Calculated properties

* Cs₂Na₂HfTe₄ (C222, no. 21): HSE06 formation energy per atom -1.14 eV per atom
* WCu5 (C2/m): r²SCAN formation energy per atom 0.38 eV per atom
* LaCuN (P4₂/mmc, no. 131): PBEsol formation energy per atom -0.68 eV per atom
* La₄IrZn₃ (P4/mmm, no. 123): BEEF-vdW formation energy per atom -0.45 eV per atom
* K₂NaAuF₆ (Fm3̄m, no. 225): SevenNet-0 (machine-learned potential) formation energy per atom -2.08 eV per atom
* Cd₂Zn₃Te₅ (R3m, no. 160): PBEsol formation energy per atom -0.37 eV per atom
* ZnSiP2 (Cm): HSE06 formation energy per atom -0.34 eV per atom; vs measured: ZnSiP2 (I-42d): formation enthalpy = -123.9 kJ/mol
* Y₂ZrAs₃ (I4/mmm, no. 139): HSE06 formation energy per atom -1.61 eV per atom